Computed values

Crystal, Symmetry, Functional, Remark, Formation energy referenced to the C2 phases of Mg2BeHgZn2Te6 and Mg2BeHgZn2S6 [meV per atom]
Mg2BeHgZn2TeS5, P1, hybrid DFT (HSE06), doubtful: it includes the strain energy of another functional's geometry, 12.22